Calculated properties

Crystal & System & Functional & Remark & Al 2p3/2 core-level shift with respect to the substrate line [eV] \\
\hline
am-Al$_2$O$_3$ with a surface OH concentration of 7.2 per nm² & surface Al atom (bonded to 5 O, and to O of the adsorbate; 1.9 Å below the adsorbate-free surface's top heavy atom) beside intact adsorbed MeSO3H, surface concentration Γ = 0.90 nm⁻² & PBEsol ΔSCF on r2SCAN+rVV10 geometries & its lab check passed, but had no case like this; one small patch, and a learned potential made the glass; the surface is metastable, as it has a lower form; at best metastable, as a reacted form is lower & 0.87 \\